## cubic Al$_2$Pd [Fm$\bar{3}$m, no. 225], Pb-on-Al substitution, dopant: Pb, 12.5%
PBEsol results
remark: doubtful
N(E) within ~0.4 eV of E$_F$: 0.386 states/eV per atom

## monoclinic Sn$_4$GeSe$_{10}$ [C2/m, no. 12], freestanding sheet, number of layers: 2
LDA results
computed band-gap energy: 0.33 eV

## Bi2SbSe3 [P-3m1]
rVV10 results
computed energy gap between occupied and unoccupied states: 0.000 eV

## tetragonal Sn$_2$Co$_2$Ca [I4/mmm, no. 139], (100)-oriented surface, thickness t = 4.2 Å
r2SCAN results
surface formation energy: 0.80 J m⁻²

## monoclinic GaZn$_2$Rh [P2$_1$/m, no. 11], (010)-oriented surface, thickness t = 4.1 Å
TM results
remark: doubtful: it includes the strain energy of another functional's geometry
surface formation energy: 1.59 J m⁻²

## trigonal Cd$_6$S$_2$SeTe$_3$ [P3m1, no. 156]
PBEsol results
computed energy gap between occupied and unoccupied states: 0.052 eV

## ScY$_3$Mg$_2$, thin (101)-oriented layer, film thickness ca. 14 Å, Miller indices {301} in the underlying tetragonal lattice, Li substitution at the outermost Mg positions
HSE06 results
computed band-gap energy: 0.00 eV

## monoclinic Sn$_3$Pb$_3$SeTe$_5$ [P2/m, no. 10], (110)-oriented surface, thickness t = 11.6 Å
HISS results
computed minimum direct band gap: 0.689 eV

## tetragonal PdLiH [P4/mmm, no. 123], neutral O interstitial defect, 48-atom cell, chemical potentials of the pure elements
BEEF-vdW results
remark: doubtful: it includes the strain energy of another functional's geometry
defect formation enthalpy ΔH$_f$: -2.52 eV

## hexagonal InScS$_2$ [P6$_3$/mmc, no. 194]
PET-OMat-S (machine-learned potential) results
incompressibility: 48 GPa

## Cu3AgHg2Si2S8 [P1]
PBEsol results
formation energy referenced to the Pmn21 phases of Cu$_2$HgSiS$_4$ and Ag$_2$HgSiS$_4$: 4.818 meV/atom

## triclinic NbSe$_2$IBr [P$\bar{1}$, no. 2], freestanding sheet, number of layers: 4
HSE06+D3(BJ) results
VBM depth below vacuum: 5.68 eV

## orthorhombic MoWTa [Fmm2, no. 42], (100)-oriented surface, thickness t = 6.4 Å
rev-vdW-DF2 results
N(E) within ~0.2 eV of E$_F$: 1.377 states/eV per atom

## Ge5Te6 [C2/m]
r²SCAN+rVV10 results
N(E) within ~0.4 eV of E$_F$: 0.439 states/eV per atom

## orthorhombic strontium peroxide [Immm, no. 71], (010)-oriented surface, thickness t = 10.9 Å
HISS results
computed minimum direct band gap: 3.999 eV

## hexagonal Ga$_3$Nb$_3$Ti$_7$Sb$_3$ [P$\bar{6}$2m, no. 189]
AM05 results
N(E) within ~0.4 eV of E$_F$: 0.865 states/eV per atom